{"formula": "BaPdAl4", "sg": "#63", "xc": "DFT-r2SCAN", "imaginary part of the interband dielectric function at 0.5 eV": 81, "imaginary part of the interband dielectric function at 0.75 eV": 63, "imaginary part of the interband dielectric function at 1 eV": 42, "imaginary part of the interband dielectric function at 1.25 eV": 34, "imaginary part of the interband dielectric function at 1.5 eV": 27, "imaginary part of the interband dielectric function at 2 eV": 21}
{"formula": "Bi25FeO40", "sg": "#195", "xc": "r2SCAN+U", "calculated density [g/cm^3]": 9.12}
{"formula": "Rb2Cu(SO4)2·6H2O", "sg": "P21/c", "xc": "r2SCAN+U", "enthalpy of formation [eV per atom]": -1.39}
{"formula": "YbAg2Si2", "sg": "#139", "xc": "DFT-r2SCAN", "ytterbium 5d density of states at the Fermi energy per eV per ytterbium atom": 0.30, "ytterbium 4f density of states at the Fermi energy per eV per ytterbium atom": 1.09, "silver 4d density of states at the Fermi energy per eV per silver atom": 0.062, "silicon 3p density of states at the Fermi energy per eV per silicon atom": 0.29}